r2SCAN on r2SCAN+rVV10 geometries gives a surface Zn atom (bonded to 3 O, and to 2 O of the adsorbate; level with the adsorbate-free surface's top heavy atom) beside reacted acetylacetone (enol) (split into C5H7O2 (on Zn) and H (on O)) on wurtzite (B4) ZnO with a bare (10-10) surface (adsorbate coverage of 0.75 per nm²) (remark: other products may be lower) a Bader effective charge of zinc in the ground state of 1.35 e and a Bader charge on Zn in the core-hole state, including the charge of the hole of 1.95 e.